At the r2SCAN meta-GGA level, Ba1 Pt2 Y1 Zn2 [No. 164] shows a 5p-projected electron count per Ba site in the occupied bands of 6.0, an occupied Ba 5p band center relative to the Fermi level of -13.85 eV, a 4d-projected electron count per Y site in the occupied bands of 2.3, an occupied Y 4d band center relative to the Fermi level of -2.97 eV, a 5d-projected electron count per Pt site in the occupied bands of 9.3 and an occupied Pt 5d band center relative to the Fermi level of -3.14 eV.
According to r2SCAN meta-GGA, Hf2Cu2Ga [P4/mbm] has a 5d-projected electron count per Hf site in the occupied bands of 3.1, an occupied Hf 5d band center relative to the Fermi level of -2.16 eV, a 3d-projected electron count per Cu site in the occupied bands of 9.6, an occupied Cu 3d band center relative to the Fermi level of -3.71 eV, a 4s-projected electron count per Ga site in the occupied bands of 1.2 and an occupied Ga 4s band center relative to the Fermi level of -6.94 eV.